DFT results

crystal  symmetry  system  functional  remark  result  measured
K2BC3N3  Fdd2  As-for-N substitution (4-fold site), 1 out of 12  r²SCAN+D4  doubtful  calculated maximum gap around the Fermi energy 1.881 eV  -
SnLa5Ge2  Fmmm  neutral O interstitial defect, calculated in a cell of 32 atoms  HISS  -  density of states N(E) averaged over approximately EF ± 0.4 eV 0.721 states/eV per atom  -
Co4VHf  F-43m  Sc-for-Hf substitution, 1 out of 4  LDA  doubtful: it includes the strain energy of another functional's geometry  energy of substitution 0.3 eV  -
PdSrP  P213  -  HSE06  doubtful: it includes the strain energy of another functional's geometry  formation energy -1.1 eV/atom  -
ZrPdGe  Pnma  (001) surface, 11.5 Å film  PBEsol  -  work function 3.7 eV  -
InTi2S  R3m  O-for-S substitution, 1 out of 7  MS0  -  density of states N(E) averaged over approximately EF ± 0.4 eV 0.647 states/eV per atom  -
ordered AgGa2AsSe1.5S0.5  C2  -  WC  doubtful: it includes the strain energy of another functional's geometry  formation energy -0.4 eV/atom  -
orthorhombic InAgSe2  -  -  LAK  -  calculated energy band gap 0.9 eV  InAgSe2 (I-42d): band gap = 1.2 eV
PdKH  Cmcm  neutral Pd vacancy, 36 atoms per supercell, pure elements as reference  r²SCAN+D3(BJ)-ATM  -  energy of formation 0.4 eV  -
Al2Ni3  Fdd2  Co-for-Ni substitution (site 1 of 2), 1 out of 18  PBEsol  -  density of states N(E) averaged over approximately EF ± 0.4 eV 0.692 states/eV per atom  -
Al3Pt  Cmcm  neutral Al vacancy (12-fold site), Al-rich case, periodic cell with 32 atoms  PBEsol  -  energy of formation 1.6 eV  -
CaHI  -  Sr-for-Ca substitution in a sheet, 25% Sr-doped  r2SCAN  -  E_vac − E_VBM 6.8 eV  -